First-principles data

formula & case & method & remark & energy of the S interstitial or interstitialcy above the most stable state of S there [eV] \\
\hline
S diffusion along the coincidence interface of Cu(111) with Al-terminated α-Al2O3(0001) & matched at 13:4 surface cells, rotated by 13.9°, Al2O3 strained by -4.2% and -4.2% & DFT (r2SCAN) & this method missed its lab check; an idealized interface; metastable, as the host can rebuild around the defect; the cell's two interfaces act on each other across the thin layer & 0.76 \\